First-principles data

## TaC [#225], Ru-for-C substitution (RuC)
PBEsol on r²SCAN geometries results
remark: not checked against measurements
defect formation energy of dissolved Ru, carbon chemical potential from diamond, Ru from its bulk: 5.57 eV

## TiAl [#123], sulfur trapped by the titanium vacancy, S coordinated by 4 Ti and 8 Al, vacancy formation energy included, S from H₂S releasing H₂, removed Ti referenced to elemental Ti
DFT (r2SCAN) results
remark: not checked against measurements; run without spin, though r2SCAN would give the crystal moments
heat of solution without zero-point correction: 0.51 eV
E_sol (with ZPE): 0.41 eV

## Nb₄N₃ [#139], Al interstitial (Alᵢ)
DFT (r2SCAN) results
remark: not checked against measurements
Al defect formation energy (reference: elemental bulk Al): 5.13 eV

## organosilicate glass (SiCOH) with CH3/Si = 2/3 (Si₂₇C₁₈O₄₅H₅₄ model), one HCl molecule, most favorable site in one cell, center to nearest glass atom 3.13 Å before insertion, shortest contact after insertion 1.93 Å for H–O
rev-vdW-DF2 on r²SCAN+rVV10 geometries results
remark: not checked against measurements; the glass is a bond-switching model
solution energy E_sol (gas-phase reference, negative = bound): -0.41 eV

## Si₄₄N₆₂H₂₆ model of a-SiN:H with 20% hydrogen content, one H2O molecule, most favorable site in one cell, center to nearest glass atom 2.12 Å before insertion, shortest contact after insertion 1.88 Å for H–N
rev-vdW-DF2 on r²SCAN+rVV10 geometries results
remark: not checked against measurements; the glass is a bond-switching model; for the intact gas, which may also react with the glass
solution energy E_sol (gas-phase reference, negative = bound): -0.32 eV

## interstitially incorporated Ru in amorphous LaAlO₃, in charge state +2, EF = (E_VBM + E_CBM)/2, averaged over the most favourable site per cell
DFT (r2SCAN) results
remark: not checked against measurements; a learned potential made the glass
solution energy with respect to elemental bulk Ru: 2.68 eV
solution energy referenced to the isolated Ru atom: -3.59 eV

## organosilicate glass (SiCOH) with CH2 as a quarter of its bridges (modelled as Si32C16O48H32), one NH3 molecule, at one cell's lowest site, centred 2.22 Å from the nearest atom of the undisturbed glass, closest contact H to H 2.28 Å
r²SCAN on r²SCAN+rVV10 geometries results
remark: not checked against measurements; the glass is a bond-switching model
solution energy E_sol (gas-phase reference, negative = bound): -0.27 eV

## densified non-crystalline SiO₂, one Ar atom, most favorable site in one cell, center to nearest glass atom 2.98 Å before insertion, shortest contact after insertion 3.06 Å for Ar–O
r²SCAN on r²SCAN+rVV10 geometries results
remark: not checked against measurements; the glass is a bond-switching model
solution energy E_sol (gas-phase reference, negative = bound): -0.01 eV

## an extra Al atom in amorphous HfO2, charge +1, Fermi level at mid-gap, mean over cells' lowest sites
HSE06 on r²SCAN geometries results
remark: not checked against measurements; a learned potential made the glass; charge or spin leaves the guest in some cells; the glass settled further in some cells
solution energy referenced to the isolated Al atom: -4.45 eV

## TiC [Fm-3m], interstitial B, most stable site, B next to 4 C and 4 Ti, B taken from B2H6 with release of H2
r²SCAN+rVV10 on rescaled r²SCAN geometries results
remark: not checked against measurements
heat of solution without zero-point correction: 2.01 eV
ΔE_sol (with r2SCAN ZPE correction): 1.69 eV

## interstitially incorporated Al in amorphous Si₂N₂O, in charge state +1, EF = (E_VBM + E_CBM)/2, averaged over the most favourable site per cell
DD-PBE0 on r²SCAN geometries results
remark: not checked against measurements; a learned potential made the glass; the guest binds to a flaw of the glass in some cells; the glass settled further in some cells
solution energy referenced to the isolated Al atom: -3.63 eV

## NiSi [#62], Sn-for-Si substitution (SnSi), rich conditions defined by equilibrium with the elemental solids or by vacancy formation energies falling to zero, other intermetallic or compound phases disregarded
DFT (r2SCAN) results
remark: not checked against measurements
dissolution energy of Sn from bulk Sn (Ni-rich): 0.34 eV
dissolution energy of Sn from bulk Sn (Si-rich): 1.29 eV

## single Ga impurity atom in H-free SiOC glass with 9% C, in charge state +3, EF = (E_VBM + E_CBM)/2, averaged over the most favourable site per cell
DD-PBE0 on r²SCAN geometries results
remark: not checked against measurements; the glass is a bond-switching model
solution energy referenced to the isolated Ga atom: 2.54 eV

## an extra Bi atom in organosilicate glass (SiCOH) with one methyl group to each Si, charge 0, mean over cells' lowest sites
DD-PBE0 on r²SCAN geometries results
remark: not checked against measurements; the glass is a bond-switching model
solution energy referenced to the isolated Bi atom: 0.37 eV

## MoSi2 [I4/mmm], interstitial Li
RPBE on r²SCAN geometries results
remark: not checked against measurements; may not be converged with the cell's size
Li defect formation energy (reference: elemental bulk Li): 3.31 eV

## Ta₂N [#162], Au interstitial (Auᵢ)
RPBE on r²SCAN geometries results
remark: not checked against measurements
Au defect formation energy (reference: elemental bulk Au): 7.11 eV

## a-SiCN:H with 21 at.% H (modeled as Si₄₆N₃₂C₂₆H₂₈), one H2 molecule, deepest energy well in a single cell, centered 2.34 Å from the closest atom of the undisturbed matrix, with a closest H–H contact of 2.17 Å
rev-vdW-DF2 on r²SCAN+rVV10 geometries results
remark: not checked against measurements; the glass is a bond-switching model; for the intact gas, which may also react with the glass
solution energy E_sol (gas-phase reference, negative = bound): -0.10 eV

## hydrogenated amorphous carbon (a-C:H, 36 at.% H, C₉₆H₅₄ cell), one HF molecule, most favorable site in one cell, center to nearest glass atom 2.38 Å before insertion, shortest contact after insertion 2.12 Å for H–C
PBE0-D3(BJ) on r²SCAN+rVV10 geometries results
remark: not checked against measurements; the glass is a bond-switching model
solution energy E_sol (gas-phase reference, negative = bound): -0.47 eV

## TiAl₃ [#139], Cu-for-Al substitution (CuAl), lowest-energy inequivalent site, rich limits bounded by the elemental phases or spontaneous vacancy formation, competing compounds not considered
DFT (r2SCAN) results
remark: not checked against measurements
dissolution energy of Cu from bulk Cu (Ti-rich): 0.22 eV
dissolution energy of Cu from bulk Cu (Al-rich): 0.80 eV

## TaN [P-6m2], interstitial Cu
RPBE on r²SCAN geometries results
remark: not checked against measurements
Cu defect formation energy (reference: elemental bulk Cu): 7.68 eV

## zinc interstitial in hydrogenated SiCN glass, 21 at.% hydrogen, in charge state +2, EF = (E_VBM + E_CBM)/2, averaged over the most favourable site per cell
r²SCAN+rVV10 on r²SCAN geometries results
remark: not checked against measurements; the glass is a bond-switching model; the guest binds to a flaw of the glass in some cells; the glass settled further in some cells
solution energy with respect to elemental bulk Zn: 1.72 eV
solution energy referenced to the isolated Zn atom: 0.04 eV

## TiN [#225], B interstitial (Bᵢ), lowest-energy site, B referenced to B₂H₆ with H₂ as by-product
r²SCAN+rVV10 on rescaled r²SCAN geometries results
remark: not checked against measurements
heat of solution without zero-point correction: 5.44 eV
ΔE_sol (with r2SCAN ZPE correction): 5.15 eV

## NiAl [#221], W-for-Ni substitution (WNi), rich conditions defined by equilibrium with the elemental solids or by vacancy formation energies falling to zero, other intermetallic or compound phases disregarded
RPBE on r²SCAN geometries results
remark: not checked against measurements
dissolution energy of W from bulk W (Ni-rich): 2.48 eV
dissolution energy of W from bulk W (Al-rich): 1.44 eV

## fluorosilicate glass (SiOF) with 7 atomic percent fluorine (model composition Si₃₆F₈O₆₈), one HCl molecule, most favorable site in one cell, center to nearest glass atom 3.12 Å before insertion, shortest contact after insertion 2.01 Å for H–F
r²SCAN+rVV10 results
remark: not checked against measurements; the glass is a bond-switching model
solution energy E_sol (gas-phase reference, negative = bound): -0.48 eV
change in zero-point energy on dissolution: 0.03 eV

## amorphous sp²-bonded BN, one He atom, at one cell's lowest site, centred 3.08 Å from the nearest atom of the undisturbed glass, closest contact He to B 3.08 Å
PBE0-D3(BJ) on r²SCAN+rVV10 geometries results
remark: not checked against measurements; the glass is a bond-switching model
solution energy E_sol (gas-phase reference, negative = bound): -0.06 eV

## Cu interstitial in amorphous SiOCN with an H content of 11%, in charge state +1, EF = (E_VBM + E_CBM)/2, averaged over the most favourable site per cell
PBEsol on r²SCAN geometries results
remark: not checked against measurements; the glass is a bond-switching model
solution energy with respect to elemental bulk Cu: 1.97 eV
solution energy referenced to the isolated Cu atom: -2.11 eV

## interstitially incorporated Al in amorphous Si₄O₅N₂, charge state q = 0, lowest-energy site per supercell, averaged over supercells
DFT (r2SCAN) results
remark: not checked against measurements; a learned potential made the glass; charge or spin leaves the guest in some cells
solution energy with respect to elemental bulk Al: 0.08 eV
solution energy referenced to the isolated Al atom: -3.51 eV

## interstitially incorporated Rh in amorphous Ta₅₀C₂₅N₂₅, initial guess: largest voids, structure relaxed, mean across sites
DFT (r2SCAN) results
remark: not checked against measurements; a learned potential made the glass; the glass settled further at some sites
solution energy with respect to elemental bulk Rh: 0.03 eV

## MoN [Pnma], H trapped at a vacancy of N, H next to 6 Mo, including the vacancy's formation, H taken from H2 gas, removed N referred to the pure element
RPBE on rescaled r²SCAN geometries results
remark: not checked against measurements; the defect's cell may have distorted, which slightly raises its energy
heat of solution without zero-point correction: 1.30 eV
ΔE_sol (with r2SCAN ZPE correction): 1.30 eV

## CuAl₂ [#140], F interstitial (Fᵢ), preferred site, F with 2 Al nearest neighbors, HF as F source and H₂ as by-product
RPBE on rescaled r²SCAN geometries results
remark: not checked against measurements
heat of solution without zero-point correction: 0.03 eV
ΔE_sol (with r2SCAN ZPE correction): -0.02 eV

## WSi₂ [#139], Ti interstitial (Tiᵢ)
RPBE on r²SCAN geometries results
remark: not checked against measurements; may not be converged with the cell's size
Ti defect formation energy (reference: elemental bulk Ti): 6.31 eV

## TaSi₂ [#180], Zn-for-Ta substitution (ZnTa)
optB86b-vdW on r²SCAN geometries results
remark: not checked against measurements
Zn impurity formation energy, referenced to bulk Zn and bulk Ta: 3.54 eV